First-principles data

NaCa₂IO₆ (space group P2₁/c, monoclinic) | DD-RSH-CAM | computed Eg (DD-RSH-CAM): 7.15 eV